According to PBEsol + Boltzmann transport with a constant relaxation time, cubic PbPd₃ [Pm3̄m, no. 221] (r2SCAN structure) (remark: the same calculation in r2SCAN missed its lab check on Hall coefficients for a constant mean free path) has an ordinary weak-field Hall coefficient at 295 K (negative if electron-like) of 53.3 ×10⁻¹⁰ m³/C.
At the RPBE//rev-vdW-DF2 level, the reaction Mo(NH3)(CO)4* → Mo(NH3)(CO)3* + CO* on Mo/N-terminated β-Mo2N(001) (remark: this method puts whole depositions too far uphill) shows a reaction energy (each species adsorbed separately) of 0.11 eV.
At the HSE06 on r²SCAN+rVV10 geometries level, layered hexagonal (held flat) AlN with Mg on 12.5% of the cation sites and Sn on 12.5% of the cation sites (stress-free, one quasi-random Al36Mg6Sn6N48 cell) (remark: this method missed its lab check) shows a calculated band gap (counting any defect levels) of 3.01 eV.
According to r²SCAN+rVV10, the polar Pca2₁ phase of ZrO₂ with 6.25 cat.% Si ((001) film at -3% biaxial strain, one quasi-random Zr30Si2O64 cell, lowest unconstrained path found for polarization reversal in 32 formula units) has a volume per cation site (at the transition state) of 32.52 Å³ and a calculated band gap (at the transition state) of 4.23 eV.
According to optB88-vdW//r²SCAN+rVV10, the reaction [C5H4N]* + Hf(OtBu)4 → OtBu* + [C5H4N]Hf(OtBu)3* (Hf(OtBu)4 = tetrakis(tert-butoxo)hafnium) at a full inhibitor layer of pyridine (bound by pyridine → C5H4N* + ½ H2; 4.7 per nm²) on bare tungsten(110) (1.48 nm² cell) (remark: not checked against measurements; from a constrained structure, not a true saddle) has a transition-state energy (relative to the separated reactants) of 7.25 eV and an activation barrier (from the adsorbed state) of 8.49 eV.
At the HSE06 on r²SCAN+rVV10 geometries level, a polar o-phase (Pca21) HfO₂ (001) film with 4 layers of metal ions and vacuum on both sides (polar axis c, with 1 × (F⁻ added on the positive face and O replaced by F on the negative face) per 26 Å² cell) (remark: this method missed its lab check; the k-mesh can miss a band edge) shows an ionisation energy (from the bulk band edge, polarization's positive face) of 7.67 eV and an ionisation energy (from the bulk band edge, polarization's negative face) of 8.76 eV.
At the ωB97X-D3(BJ) level, gaseous AuF3 (name: gold trifluoride) shows a harmonic wavenumber (mode 1 of 6 in ascending order) of 149 cm-1, a harmonic wavenumber (mode 2 of 6 in ascending order) of 217 cm-1, a harmonic wavenumber (mode 3 of 6 in ascending order) of 217 cm-1, a harmonic wavenumber (mode 4 of 6 in ascending order) of 631 cm-1, a harmonic wavenumber (mode 5 of 6 in ascending order) of 650 cm-1 and a harmonic wavenumber (mode 6 of 6 in ascending order) of 667 cm-1.
According to RPBE//rev-vdW-DF2, the loss of one N atom from adsorbed HCN to the Ru(0001) surface, leaving CH* and N* has an activation barrier from the adsorbed reactant of 0.64 eV and an energy of the transition state relative to the gas-phase reactant of -0.57 eV.